trigonal CsInRuH6 (P312) by MACE-MPA-0 (machine-learned potential) -> formation energy from the elements -0.18 eV atom⁻¹
TiNiB (Cmcm) by HSE06 (remark: doubtful: it includes the strain energy of another functional's geometry) -> formation energy from the elements -0.72 eV atom⁻¹